Simulation summary

When the initial uptake of dicarbonyl(methylcyclopentadienyl)(nitrosyl)molybdenum after the inhibitor aniline (100 Pa; a layer with a one-molecule gap in each cell wherever it stays) on bare W(110) versus amorphous Si3N4 with 4.3 NH2 and 4.3 NH per nm² (precursor at 10 Pa) is calculated with transition-state theory on rev-vdW-DF2//r²SCAN+rVV10 (no better than guessing on published processes) (remark: this method missed its lab check on sticking probabilities; first steps on ideal surfaces, not a film's selectivity; one patch of a glass that a learned potential made; the slab has a lower form; this approach missed its lab check on selectivity; uptake on W(110) may be too high), the log10 of the uptake rate on W(110) over that on Si3N4 (150 °C) is 12.9, the log10 of the uptake rate on W(110) over that on Si3N4 (250 °C) is 11.5 and the log10 of the uptake rate on W(110) over that on Si3N4 (350 °C) is 10.5.